First-principles data

Compound, Space group, System, Functional, Result
Ba3Zn4Ge2, C2/m, "(110) surface, 8.2 Å film", PBEsol, density of states within about 0.2 eV of the Fermi energy 0.681 states/eV per atom
Hg2MgS3, Cm, -, N12, V/N 24.4 Å³ per atom